First-principles data

Task: estimate the DFT-r2SCAN result for triclinic Ag2Al3 (P-1).
Answer: n(Ag 4d) per atom summed over filled states 9.7, EF-referenced center of mass of the occupied Ag 4d partial DOS -5.86 eV, n(Al 3p) per atom summed over filled states 2.3 and EF-referenced center of mass of the occupied Al 3p partial DOS -4.31 eV

Q: What does DFT-r2SCAN give for tetragonal Ca2YMg5 (I4/mmm)?
A: The n(Y 4d) per atom summed over filled states is 3.0 and the EF-referenced center of mass of the occupied Y 4d partial DOS is -1.07 eV.

Task: estimate the r2SCAN+rVV10 result for Ge2SbSe3 (P21/m).
Answer: n(Ge 4s) per atom summed over filled states 1.7, EF-referenced center of mass of the occupied Ge 4s partial DOS -7.79 eV, n(Ge 4p) per atom summed over filled states 2.2, n(Sb 5s) per atom summed over filled states 1.8, EF-referenced center of mass of the occupied Sb 5s partial DOS -9.03 eV and n(Sb 5p) per atom summed over filled states 2.8

Task: estimate the DFT-r2SCAN result for RhIr2Sn4 (R-3m).
Answer: n(Rh 4d) per atom summed over filled states 8.4, EF-referenced center of mass of the occupied Rh 4d partial DOS -2.32 eV, n(Ir 5d) per atom summed over filled states 8.2, EF-referenced center of mass of the occupied Ir 5d partial DOS -2.69 eV, n(Sn 5s) per atom summed over filled states 1.4 and EF-referenced center of mass of the occupied Sn 5s partial DOS -7.67 eV

Q: What does DFT-r2SCAN give for cubic ZnTa2N4 (Fd-3m)?
A: The n(Zn 3d) per atom summed over filled states is 10, the band center ε_3d − E_VBM of occupied Zn states is -5.62 eV, the n(Ta 5d) per atom summed over filled states is 2.6, the band center ε_5d − E_VBM of occupied Ta states is -3.94 eV, the n(N 2p) per atom summed over filled states is 4.3 and the band center ε_2p − E_VBM of occupied N states is -3.05 eV.

Task: estimate the DFT-r2SCAN result for hexagonal Y3Mg3PtCuAu (P-6).
Answer: n(Au 5d) per atom summed over filled states 9.6 and EF-referenced center of mass of the occupied Au 5d partial DOS -5.14 eV

Task: estimate the r2SCAN+rVV10 result for Na2CdPuSe4 (P2/m).
Answer: n(Cd 4d) per atom summed over filled states 10, band center ε_4d − E_VBM of occupied Cd states -7.83 eV, n(Pu 6d) per atom summed over filled states 2.4, n(Pu 5f) per atom summed over filled states 5.1, band center ε_5f − E_VBM of occupied Pu states -1.35 eV and n(Se 4p) per atom summed over filled states 4.8

Task: estimate the DFT-r2SCAN result for cubic HoPdBi (F-43m).
Answer: n(Bi 6p) per atom summed over filled states 3.7 and EF-referenced center of mass of the occupied Bi 6p partial DOS -3.31 eV

Q: What does DFT-r2SCAN give for Er(HSO4)3-II?
A: The n(O 2p) per atom summed over filled states is 4.9 and the band center ε_2p − E_VBM of occupied O states is -2.94 eV.

Task: estimate the r2SCAN+rVV10 result for monoclinic C3H10Cl2N2 (P2_1/c).
Answer: n(C 2p) per atom summed over filled states 3.0, band center ε_2p − E_VBM of occupied C states -5.23 eV, n(H 1s) per atom summed over filled states 0.6, band center ε_1s − E_VBM of occupied H states -5.47 eV, n(N 2p) per atom summed over filled states 3.0 and band center ε_2p − E_VBM of occupied N states -5.11 eV

Q: What does r2SCAN+rVV10 give for C11H12N2O3S (P-1)?
A: The n(N 2p) per atom summed over filled states is 3.7, the band center ε_2p − E_VBM of occupied N states is -6.07 eV, the n(S 3p) per atom summed over filled states is 4.4 and the band center ε_3p − E_VBM of occupied S states is -1.11 eV.

Q: What does DFT-r2SCAN give for monoclinic Nb2GaAl (P2_1/m)?
A: The n(Nb 4d) per atom summed over filled states is 4.3, the EF-referenced center of mass of the occupied Nb 4d partial DOS is -2.09 eV, the n(Ga 4s) per atom summed over filled states is 1.0, the EF-referenced center of mass of the occupied Ga 4s partial DOS is -7.49 eV, the n(Ga 4p) per atom summed over filled states is 2.3 and the EF-referenced center of mass of the occupied Ga 4p partial DOS is -3.27 eV.

Task: estimate the r2SCAN+rVV10 result for orthorhombic Li4Ra3As4 (Immm).
Answer: n(As 4s) per atom summed over filled states 1.8, band center ε_4s − E_VBM of occupied As states -9.49 eV, n(As 4p) per atom summed over filled states 4.7 and band center ε_4p − E_VBM of occupied As states -1.54 eV

Task: estimate the r2SCAN+rVV10 result for tetragonal Tl5LaCl8 (I-4).
Answer: n(Tl 6s) per atom summed over filled states 1.9, band center ε_6s − E_VBM of occupied Tl states -3.02 eV, n(Tl 6p) per atom summed over filled states 0.8, n(La 5d) per atom summed over filled states 1.5, n(La 4f) per atom summed over filled states 0.2 and band center ε_4f − E_VBM of occupied La states -1.63 eV

Task: estimate the DFT-r2SCAN result for rhombohedral Ba3Sb2O8 (R-3m).
Answer: n(Ba 5p) per atom summed over filled states 5.9, band center ε_5p − E_VBM of occupied Ba states -10.04 eV, n(Sb 5s) per atom summed over filled states 0.7, band center ε_5s − E_VBM of occupied Sb states -6.19 eV, n(Sb 5p) per atom summed over filled states 1.2 and band center ε_5p − E_VBM of occupied Sb states -2.96 eV

Task: estimate the DFT-r2SCAN result for orthorhombic Ti11Rh4Pd9 (Cmmm).
Answer: n(Ti 3d) per atom summed over filled states 2.8, EF-referenced center of mass of the occupied Ti 3d partial DOS -2.14 eV, n(Rh 4d) per atom summed over filled states 8.3, EF-referenced center of mass of the occupied Rh 4d partial DOS -3.35 eV, n(Pd 4d) per atom summed over filled states 9.2 and EF-referenced center of mass of the occupied Pd 4d partial DOS -3.69 eV